First-principles data

| formula | symmetry | case | measured | functional | work function Φ [eV] |
|---|---|---|---|---|---|
| Ca2C(201) slab | P4_2/mnm | - | - | r2SCAN | 2.59 |
| GeNb4Te8(110) slab | Imm2 | - | - | r2SCAN | 4.80 |
| Ir2P | Fm-3m | (210) surface | - | r2SCAN | 5.31 |
| CaSc3O5(130) slab | Cmcm | - | - | r2SCAN | 2.31 |
| TiCo2Be(102) slab | P4/mmm | - | - | r2SCAN | 4.48 |
| NaLiSn2(0001) slab | R-3m | - | - | r2SCAN | 2.34 |
| PdGeO4(010) slab | Cmmm | - | - | r2SCAN | 7.40 |
| Mn2Rh2H | Cmce | (110) surface | - | r2SCAN | 4.17 |
| MgVMo3N6 | P-6c2 | (11-24) surface | - | PBEsol | 3.98 |
| Co5SiB2(001) slab | I4/mcm | - | - | r2SCAN | 4.81 |
| FeNi5Ge2(103) slab | I4_1/amd | - | - | r2SCAN | 4.78 |
| Co2NiZnGa2 | P-3m1 | (10-13) surface | - | r2SCAN | 4.74 |
| InSn2As(110) slab | Pmmn | - | - | r2SCAN+rVV10 | 4.27 |
| Ti4MnInGa2(201) slab | P4/mmm | - | - | r2SCAN | 4.37 |
| Ti2BC(101) slab | Cmcm | - | - | r2SCAN | 4.18 |
| NaBaTaReO6(110) slab | F-43m | - | - | PBEsol | 4.24 |
| YAl2Si2(01-12) slab | P-3m1 | - | - | r2SCAN | 4.27 |
| Y6Rh5Cu | Cmmm | (021) surface | - | r2SCAN | 3.01 |
| Pd13S2(001) slab | P-1 | - | - | r2SCAN | 4.95 |
| V2Sn | I4/mmm | (110) surface | - | r2SCAN | 4.29 |
| CuRh2Se4(111) slab | Fd-3m | - | - | r2SCAN | 4.94 |
| BaSr3Ag4Bi4 | C2/m | (201) surface | - | r2SCAN+rVV10 | 2.98 |
| KAgNiF6(100) slab | F-43m | - | - | r2SCAN+U | 7.09 |
| SrCdInSb2 | R-3m | (10-14) surface | - | r2SCAN+rVV10 | 3.69 |
| Mn2C(210) slab | Pnnm | - | - | PBEsol | 4.98 |
| Sc2Au4ZnAl | P4/mmm | (101) surface | - | r2SCAN | 4.56 |
| tetragonal tungsten disilicide(001) slab | I4/mmm | - | WSi2 (I4/mmm): work function = 4.7 eV (approximate mid-value of reported values) | r2SCAN | 4.60 |
| Co4Ni(20-1) slab | P2_1/m | - | - | r2SCAN | 4.76 |
| Lu4TiN5 | I4/m | (001) surface | - | r2SCAN | 2.10 |
| Sc3Zr2Co4Pd6Al5(001) slab | I-4m2 | - | - | r2SCAN | 4.21 |
| Tl2SnS2 | P-3m1 | (10-13) surface | - | PBEsol | 3.83 |
| CrFe2P3(11-1) slab | P2_1/c | - | - | r2SCAN | 5.04 |